Simulation summary

At the r2SCAN level, Ta₂MoFe₆ (I4₁/amd) shows a formation energy of -0.03 eV/atom.
According to r2SCAN+rVV10, MgNi₄S₅ (P6₃/mmc) has a formation energy of -0.71 eV/atom.
According to r2SCAN, Ti2SiO6 (P42/mnm) has a formation energy of -3.12 eV/atom.
According to r2SCAN, LaMnFeGaGe (Imm2) has a formation energy of -0.45 eV/atom.